r²SCAN gives the (0001) surface of InNbO3 (R-3) an E$_{ads}$(O) with this run's functional of 3.34 eV.